Calculated properties

Task: estimate the MACE-MPA-0 (machine-learned potential) result for orthorhombic ordered PbHf0.5Zr0.5O3 (#25) (remark: without LO-TO splitting).
Answer: highest Γ-point phonon frequency 691 1/cm

Task: estimate the PBEsol result for orthorhombic ordered Ta0.5Nb0.5P (#44) (+1% uniaxial deformation along [100], cell otherwise fixed) (remark: doubtful: the k-mesh, or the interpolation on it, may be too coarse; without LO-TO splitting).
Answer: highest Γ-point phonon frequency 396 1/cm